a-InGaZnO (In:Ga:Zn = 1:4:1), O atom (bonded to 2 Ga and 1 Zn; 2.83 Å from the defect) at an O vacancy holding one H (charge +1; as H on metal; the missing O was bonded to 1 In and 2 Ga; nearest metals Ga at 1.9 Å, In at 2.5 Å, Ga at 2.9 Å, Ga at 2.9 Å and Ga at 3.3 Å) by r2SCAN (remark: not checked against measurements; a learned potential made the glass; without the cell's charged background, about 0.2 eV higher per unit of positive charge; with the core hole its sign may differ) -> initial-state O 1s binding-energy shift (relative to its element's mean in the defect-free film) 0.26 eV, initial-state O 1s binding-energy shift (relative to the same atom without the defect) 0.03 eV
a-InGaZnO (In:Ga:Zn = 1:1:2), O atom (bonded to 1 In, 1 Ga and 2 Zn; 2.46 Å from the defect) at interstitial H (charge +1; as a hydroxyl; nearest metals Zn at 2.3 Å, In at 2.6 Å, In at 2.8 Å, Ga at 2.8 Å and Zn at 3.3 Å) by r2SCAN (remark: not checked against measurements; a learned potential made the glass; without the cell's charged background, about 0.2 eV higher per unit of positive charge; with the core hole its sign may differ) -> initial-state O 1s binding-energy shift (relative to its element's mean in the defect-free film) 0.37 eV, initial-state O 1s binding-energy shift (relative to the same atom without the defect) 0.10 eV